{"compound": "tetragonal MnAuAg", "space_group": "I4mm", "method": "HSE06", "density of states N(E) averaged over approximately EF ± 0.2 eV [states/eV per atom]": 0.295, "spin polarization near EF [%]": -20.92, "maximum spin magnetic moment on a single atom [μB]": 4.351}
{"compound": "tetragonal Zr4RuRh", "space_group": "P4/mmm", "system": "(110)-oriented surface, 4.6 Å film", "method": "r²SCAN+rVV10", "density of states N(E) averaged over approximately EF ± 0.2 eV [states/eV per atom]": 1.162}
{"compound": "monoclinic PtSn2", "space_group": "P2_1/c", "system": "(010)-oriented surface, 9.9 Å film", "method": "HISS", "remark": "doubtful", "density of states N(E) averaged over approximately EF ± 0.2 eV [states/eV per atom]": 0.375}
{"compound": "cubic DyCd", "space_group": "Pm-3m", "method": "LDA+U", "density of states N(E) averaged over approximately EF ± 0.2 eV [states/eV per atom]": 4.799, "mean Fermi speed [10⁵ m/s]": 0.860, "spin polarization near EF [%]": -78.39, "maximum spin magnetic moment on a single atom [μB]": 4.656}
{"compound": "CsCl-type ScAg", "system": "(110)-oriented surface, 12.0 Å film", "method": "LDA", "density of states N(E) averaged over approximately EF ± 0.2 eV [states/eV per atom]": 1.006}
{"compound": "monoclinic Y2ScZr3N6", "space_group": "C2/m", "system": "(010)-oriented surface, 14.7 Å film", "method": "r²SCAN+SOC", "density of states N(E) averaged over approximately EF ± 0.2 eV [states/eV per atom]": 0.383}
{"compound": "tetragonal HfZr4C4N", "space_group": "I4/mmm", "system": "(110)-oriented surface, 7.0 Å film", "method": "r²SCAN", "density of states N(E) averaged over approximately EF ± 0.2 eV [states/eV per atom]": 0.193}
{"compound": "tetragonal MgNi2Ga", "space_group": "P4/mmm", "system": "(110)-oriented surface, 4.1 Å film", "method": "LDA", "remark": "doubtful", "density of states N(E) averaged over approximately EF ± 0.2 eV [states/eV per atom]": 0.815}
{"compound": "SrMg5In6", "space_group": "Cmmm", "system": "(010) surface, 7.1 Å film", "method": "HSE06", "density of states N(E) averaged over approximately EF ± 0.2 eV [states/eV per atom]": 0.475}
{"compound": "NbIr2Cu", "system": "(100) film, about 8 Å thick ({110} on the underlying tetragonal axes)", "method": "HSE06", "density of states N(E) averaged over approximately EF ± 0.2 eV [states/eV per atom]": 0.548}
{"compound": "orthorhombic NbW2Mo", "space_group": "Immm", "system": "(010)-oriented surface, 9.0 Å film", "method": "r²SCAN+SOC", "density of states N(E) averaged over approximately EF ± 0.2 eV [states/eV per atom]": 0.617}
{"compound": "Rh3In", "space_group": "I4/mmm", "system": "(100) surface, 3.9 Å film", "method": "PBEsol", "density of states N(E) averaged over approximately EF ± 0.2 eV [states/eV per atom]": 1.439}
{"compound": "cubic Ta3Ru", "space_group": "Fm-3m", "system": "(110)-oriented surface, 4.5 Å film", "method": "r²SCAN+SOC", "remark": "doubtful", "density of states N(E) averaged over approximately EF ± 0.2 eV [states/eV per atom]": 0.765}
{"compound": "tetragonal SrAuCuGe2", "space_group": "I-4m2", "system": "(100)-oriented surface, 8.7 Å film", "method": "r²SCAN", "remark": "doubtful", "density of states N(E) averaged over approximately EF ± 0.2 eV [states/eV per atom]": 0.382}
{"compound": "Fe2Al", "space_group": "I4/mmm", "system": "(100) surface, 5.7 Å film", "method": "PBEsol", "density of states N(E) averaged over approximately EF ± 0.2 eV [states/eV per atom]": 0.755, "spin polarization near EF [%]": -33.67, "maximum spin magnetic moment on a single atom [μB]": 2.642}
{"compound": "tetragonal Tb2Pd2In", "space_group": "P4/mbm", "system": "(100)-oriented surface, 3.8 Å film", "method": "PBEsol", "density of states N(E) averaged over approximately EF ± 0.2 eV [states/eV per atom]": 3.628, "spin polarization near EF [%]": -82.94, "maximum spin magnetic moment on a single atom [μB]": 5.702}
{"compound": "hexagonal MgCu3Zn2", "space_group": "P6_3/mmc", "system": "(10-10)-oriented surface, 10.8 Å film", "method": "WC", "density of states N(E) averaged over approximately EF ± 0.2 eV [states/eV per atom]": 0.354}
{"compound": "CoPtSe4", "space_group": "P2/m", "system": "sheet, 1 layer", "method": "rVV10", "density of states N(E) averaged over approximately EF ± 0.2 eV [states/eV per atom]": 0.921}
{"compound": "rhombohedral BaMgAu2", "space_group": "R-3m", "system": "(11-20)-oriented surface, 14.1 Å film", "method": "HSE06", "density of states N(E) averaged over approximately EF ± 0.2 eV [states/eV per atom]": 0.459}
{"compound": "Cu3Au-type PtCu3", "system": "(111)-oriented surface, 4.2 Å film", "method": "LDA", "remark": "doubtful", "density of states N(E) averaged over approximately EF ± 0.2 eV [states/eV per atom]": 0.462}
{"compound": "Mg6Pt5Ag", "system": "film, in (001) orientation,, about 14 Å thick ({101} on the underlying tetragonal axes)", "method": "HISS", "density of states N(E) averaged over approximately EF ± 0.2 eV [states/eV per atom]": 0.222}
{"compound": "trigonal V2SnO6", "space_group": "P-31m", "method": "r²SCAN", "density of states N(E) averaged over approximately EF ± 0.2 eV [states/eV per atom]": 0.471, "spin polarization near EF [%]": 100, "maximum spin magnetic moment on a single atom [μB]": 0.877}
{"compound": "Nb2Co3Cu", "space_group": "Ama2", "system": "(010) surface, 12.3 Å film", "method": "HSE06", "density of states N(E) averaged over approximately EF ± 0.2 eV [states/eV per atom]": 0.442, "spin polarization near EF [%]": 7.22, "maximum spin magnetic moment on a single atom [μB]": 2.163}
{"compound": "Sc3PdO", "system": "(100) film, about 9 Å thick (on the ordered crystal's own axes)", "method": "HSEsol+SOC", "density of states N(E) averaged over approximately EF ± 0.2 eV [states/eV per atom]": 0.548}